Calculated properties

HSE06 run on vacant O site near the junction of GeO2 with the (001) surface of Ge, 2.1 Å into the amorphous GeO2 from interface 1, total charge 0, reaction: Ge-Ge + H2O → Ge-OH + H-Ge (remark: one path at one site in one model; r2SCAN's zero-point terms may not suit the hybrids; not checked against measurements) finished: energy of the transition state with respect to the neutral site plus free H2O = 1.91 eV